Q: What does PBEsol ΔSCF on r2SCAN geometries give for S-site Cl paired with interstitial H in 2H-molybdenum disulfide (2H polytype, at the measured lattice, charge 0, atom: Mo with 1 H at 1.62 Å and 5 S at 2.38 to 2.39 Å, 1.6 Å from the defect) (remark: such values missed their lab check, which had only other elements)?
A: The Mo 3d core-electron binding energy shift (ΔCEBE) relative to the pristine lattice is -0.63 eV.